First-principles data

Compound  Symmetry  System  Functional  Workfunction [eV]
CoFe(001)  Cmme  7.9 Å film  WC  4.63
TaWC  P3m1  (11-20) surface, 4.6 Å film  DFT-PBEsol  3.88
TiH2  -  slab model of the (111) surface, about 10 Å thick, with F for the outermost H  DFT-PBE  4.04
TiNiGe(010)  Pnma  7.5 Å film  DFT (LDA)  4.67
C14 YOs2  P63/mmc  (10-10) surface, 13.6 Å film  vdW-DF  2.54
TaV2W3  Cmmm  (010) surface, 8.9 Å film  DFT (LDA)  5.05
cubic PtBi2(001)  -  6.7 Å film  DFT-PBEsol  4.23
PtCu2(010)  P21/m  4.1 Å film  DFT-r2SCAN  4.78